DFT results

crystal, symmetry, system, method, remark, result
Ti2Pt2AlSb (titanium platinum aluminum antimonide), "I-42d, No. 122", "(001)-oriented surface, outermost layer half a plane of Pt, subsurface Ti2AlSb, from the bulk band edges", DFT-r2SCAN, -, electron affinity 3.8 eV
K3Al2As3 (potassium aluminum arsenide), "P21/m, No. 11", substitutional Si impurity at the Al site, r²SCAN+rVV10 with HSE06 band edges, -, number of unpaired spins in charge state +1 0.00; number of unpaired spins in charge state 0 1; number of unpaired spins in charge state -1 0.00
SrEr2O4, Pnma, "(100) surface, ending in half a plane of Sr over O", DFT-r2SCAN, 4f levels left out, energy of filled surface states above the top of the valence band 0.23 eV; empty surface state depth below E_C 1.45 eV; isotropic surface stress f (tensile positive) 0.3 N/m
rhombohedral BiAgSe2, -, "Se-on-Bi antisite, under the most favorable growth conditions for the defect", r²SCAN with HSE06 band edges, -, formation energy at the VBM for charge state +1 0.81 eV; formation energy at the VBM for charge state 0 1.38 eV; formation energy at the VBM for charge state -1 1.43 eV
Rb2Mn3O4 (rubidium manganese oxide), "C2/c, No. 15", "(20-1)-oriented surface, outermost layer O, subsurface MnO, from the bulk band edges", r²SCAN+U, -, electron affinity 1.4 eV
cubic perovskite MnKF3(210) surface, -, "outermost layer KF, subsurface MnF2, from the bulk band edges", DFT-HSE06, -, electron affinity 0.2 eV
SiS2, "P21/c, No. 14", substitutional Al impurity at the Si site, DD-RSH-CAM, further charges may be stable, acceptor ionization energy (0/−) 1.18 eV; (0/−) thermodynamic transition level below the conduction band edge 3.77 eV
ScZr2N3 (scandium zirconium nitride), "P-3m1, No. 164", "(10-12)-oriented surface, outermost layer ScZr2N3, subsurface ScZr2N3", DFT-r2SCAN, -, isotropic surface stress f (tensile positive) 3.3 N/m